According to HSE03, BiSbTe3 (R3m) (+1.5% shear strain between [11-20] and [1-100]) has a theoretical smallest direct gap of 0.282 eV. At the DFT-PBE level, SnGaMg6 (P4/mmm) shows a volume of 21.6 Å³/atom.